DFT results

Q: What does LAK on r²SCAN geometries give for an In atom (bonded to 5 O; 3.24 Å from the defect) at interstitial H (charge +1; as a hydroxyl; nearest metals Ga at 2.5 Å, In at 2.7 Å, Zn at 3.0 Å, In at 3.2 Å and Ga at 3.6 Å) in amorphous InGaZnO4 (cooled at 270 K/ps) (remark: such values missed their lab check, which had only other elements; a learned potential made the glass)?
A: The C_Q(¹¹⁵In) is 301 MHz.